Computed values

| compound | system | theory | remark | result |
|---|---|---|---|---|
| the bcc W(110) / 7 C atoms per nm² / bcc W(110) junction | listed from the bottom up, close-packed rows parallel | r2SCAN + Landauer transport | this method missed its lab check on sharp joins of pure metals; an idealized interface | resistance-area product 1.12 fΩ m²; mean reflection coefficient for electrons 47.2 %; conductance per area from the Landauer formula 0.4228 ×10¹⁵ S/m² |
| first transition state in the aqueous oxidation of the Si-H bond of Si(OSiH3)(SiH3)2-H (a cluster model of silicon's native oxide) by H2O2 | 3 further explicit waters, etchant at 1 mol/L, multistep oxidation; at this point: Si-O forms and 2 H transfers | ωB97M-V/SMD//B3LYP-D4 | - | Si–H(leaving group) Wiberg bond index 0.89; intrinsic atomic orbital partial charge on the central silicon atom 0.69 e; IAO charge on the leaving H -0.18 e; Wiberg index for the partially formed Si-O bond 0.41 |
| (111) CaF2 | reaction CaCl* + F* + SiCl4(g) → CaCl2* + SiFCl3(g) at a top Ca atom (originally bonded to 7 F), surface unit cell of 1.52 nm² | HSE06-D3(BJ)//r2SCAN+rVV10 | not checked against measurements | ΔE_uptake of the ligand -0.68 eV |
| free-standing (110) slab of polar orthorhombic (Pca21) ZrO2 with 8 cation layers | polar axis along c, 1 NH3 adsorbed on each surface per 37 Å² cell | one-shot HSE06 on r2SCAN+rVV10 orbitals and geometries | not checked against measurements; sensitive to the arrangement of H; the k-mesh can miss a band edge | mean ionization potential (IP) of the top and bottom surfaces 6.59 eV; mean of the top- and bottom-surface EAs 1.23 eV; calculated VBM–CBM gap (counting any surface states) 5.36 eV |